Calculated properties

Task: estimate the r²SCAN+rVV10 result for P4/mmm CoPt(001) on Pnnm RuAs2(101) (remark: this method failed a lab check: work of separation).
Answer: work of separation per unit area 3.39 J m-2

Q: What does r²SCAN+rVV10 give for a zinc oxide (11-20)/zinc hexafluorostannate (01-12) stack?
A: The work of separation per unit area is 1.30 J m-2, the shortest nearest-neighbor distance across the interface is 1.99 Å and the interface dipole is -2.62 eV.

Q: What does r²SCAN+rVV10 give for a strontium peroxide (001)/lead fluoride (111) stack?
A: The work of separation per unit area is 0.624 J m-2, the shortest nearest-neighbor distance across the interface is 2.56 Å and the interface dipole is -0.0867 eV.

Task: estimate the r²SCAN+rVV10 result for a nickel subsulfide (01-12)/LaPb3(110) stack.
Answer: work of separation per unit area 1.70 J m-2, shortest nearest-neighbor distance across the interface 2.51 Å and contact potential difference 1.75 eV

Q: What does r²SCAN+rVV10 give for an yttrium diboride (11-20)/tungsten mononitride (10-10) stack?
A: The work of separation per unit area is 1.96 J m-2, the shortest nearest-neighbor distance across the interface is 1.62 Å and the contact potential difference is -2.08 eV.

Q: What does r²SCAN+rVV10 give for a lead telluride (110)/C-type praseodymium(III) oxide (110) stack?
A: The work of separation per unit area is 0.633 J m-2, the shortest nearest-neighbor distance across the interface is 2.20 Å and the interface dipole is 1.51 eV.

Task: estimate the r²SCAN+rVV10 result for an yttrium phosphide (100)/Cu2CdSnTe4(001) stack (remark: this method failed a lab check: work of separation).
Answer: work of separation per unit area 0.695 J m-2

Q: What does r²SCAN+rVV10 give for an iron platinum (101)/strontium dialuminate (100) stack (remark: this method failed a lab check: work of separation)?
A: The work of separation per unit area is 1.01 J m-2.

Q: What does r²SCAN+rVV10 give for Pa-3 PtAs2(100) on Pm-3m SrTiO3(100)?
A: The work of separation per unit area is 0.703 J m-2, the shortest nearest-neighbor distance across the interface is 1.81 Å and the interface dipole is 1.02 eV.

Q: What does r²SCAN+rVV10 give for a dimolybdenum carbide (010)/bcc tungsten(110) stack, fit 2?
A: The work of separation per unit area is 5.48 J m-2, the shortest nearest-neighbor distance across the interface is 2.11 Å and the contact potential difference is -0.521 eV.

Q: What does r²SCAN+rVV10 give for a molybdenum phosphide (10-11)/hafnium silicate (100) stack (remark: this method failed a lab check: work of separation)?
A: The work of separation per unit area is 1.03 J m-2.

Q: What does r²SCAN+rVV10 give for a PrMg(110)/cubic lanthanum oxide (110) stack (remark: this method failed a lab check: work of separation)?
A: The work of separation per unit area is 1.34 J m-2.

Q: What does r²SCAN+rVV10 give for an AlInP2(100) [zincblende (110)]/tin selenide (100) (Pnma) stack?
A: The work of separation per unit area is 0.384 J m-2, the shortest nearest-neighbor distance across the interface is 2.84 Å and the interface dipole is 0.315 eV.

Task: estimate the r²SCAN+rVV10 result for an aluminum(111)/pentatantalum trisilicide (101) stack.
Answer: work of separation per unit area 3.06 J m-2, shortest nearest-neighbor distance across the interface 2.62 Å and contact potential difference -0.0962 eV

Q: What does r²SCAN+rVV10 give for a PbTi3O7(001)/molybdenum diselenide (0001) stack?
A: The work of separation per unit area is 0.313 J m-2, the shortest nearest-neighbor distance across the interface is 2.85 Å and the interface dipole is 0.0954 eV.

Q: What does r²SCAN+rVV10 give for a pentatantalum trisilicide (101)/SrAg5(11-21) stack?
A: The work of separation per unit area is 2.63 J m-2, the shortest nearest-neighbor distance across the interface is 2.53 Å and the contact potential difference is 0.537 eV.

Task: estimate the r²SCAN+rVV10 result for a lanthanum oxysulfide (0001)/indium phosphide (111)A stack, fit 2.
Answer: work of separation per unit area 1.32 J m-2, shortest nearest-neighbor distance across the interface 2.21 Å and interface dipole -1.20 eV

Q: What does r²SCAN+rVV10 give for a magnesium stannide (110)/trigonal silica(01-11) stack?
A: The work of separation per unit area is 1.43 J m-2, the shortest nearest-neighbor distance across the interface is 1.98 Å and the interface dipole is 0.138 eV.

Task: estimate the r²SCAN+rVV10 result for a potassium oxide (111)/silver thiophosphate (010) stack.
Answer: work of separation per unit area 0.308 J m-2, shortest nearest-neighbor distance across the interface 3.11 Å and interface dipole -1.97 eV

Q: What does r²SCAN+rVV10 give for a copper germanium selenide (010)/Si3Ge(112) [diamond structure (110)] stack?
A: The work of separation per unit area is 2.09 J m-2, the shortest nearest-neighbor distance across the interface is 2.24 Å and the interface dipole is 0.151 eV.

Task: estimate the r²SCAN+rVV10 result for a PaAs2(001)/ditantalum boride (001) stack.
Answer: work of separation per unit area 4.06 J m-2, shortest nearest-neighbor distance across the interface 2.78 Å and contact potential difference -0.319 eV

Task: estimate the r²SCAN+rVV10 result for a Nb5Ge3(110)/gold(111) stack.
Answer: work of separation per unit area 3.21 J m-2, shortest nearest-neighbor distance across the interface 2.69 Å and contact potential difference -1.30 eV

Q: What does r²SCAN+rVV10 give for Pnma Ni2Si(100) on C2/c BiVO4(010) (remark: this method failed a lab check: work of separation)?
A: The work of separation per unit area is 1.45 J m-2.

Q: What does r²SCAN+rVV10 give for a magnesium germanium arsenide (100)/gallium arsenide (100) stack, fit 2?
A: The work of separation per unit area is 1.99 J m-2, the shortest nearest-neighbor distance across the interface is 2.41 Å and the interface dipole is -0.648 eV.

Q: What does r²SCAN+rVV10 give for an aluminum(110)/scandium monosilicide (010) stack, fit 2?
A: The work of separation per unit area is 2.18 J m-2, the shortest nearest-neighbor distance across the interface is 2.52 Å and the contact potential difference is 1.47 eV.

Q: What does r²SCAN+rVV10 give for Fm-3m SrS(100) on I4/mmm Cs2HgO2(001)?
A: The work of separation per unit area is 0.543 J m-2, the shortest nearest-neighbor distance across the interface is 2.68 Å and the interface dipole is 3.40 eV.

Task: estimate the r²SCAN+rVV10 result for a SrHg(100)/barium germanate (001) stack (remark: this method failed a lab check: work of separation).
Answer: work of separation per unit area 0.463 J m-2

Task: estimate the r²SCAN+rVV10 result for a tantalum dioxide (100)/aluminum carbide (0001) stack (remark: this method failed a lab check: work of separation).
Answer: work of separation per unit area 1.07 J m-2

Task: estimate the r²SCAN+rVV10 result for the interface between niobium(110) and calcium titanate (001) (orthorhombic perovskite structure) (remark: this method failed a lab check: a work of adhesion's change between two substrates).
Answer: interface separation energy 2.07 J m-2, W_adh (upper limit 2 × metal surface energy) 2.07 J m-2 and contact angle (CA) 99.4 degrees

Q: What does r²SCAN+rVV10 give for a lanthanum monotelluride (100)/HfRu(110) stack, fit 3?
A: The work of separation per unit area is 2.22 J m-2, the shortest nearest-neighbor distance across the interface is 2.72 Å and the contact potential difference is -1.61 eV.

Task: estimate the r²SCAN+rVV10 result for an YCuS2(100)/barium ditelluride (101) stack.
Answer: work of separation per unit area 0.726 J m-2, shortest nearest-neighbor distance across the interface 2.99 Å and interface dipole 1.01 eV

Q: What does r²SCAN+rVV10 give for a copper(111)/lithium selenide (111) stack (remark: this method failed a lab check: work of separation)?
A: The work of separation per unit area is 0.676 J m-2.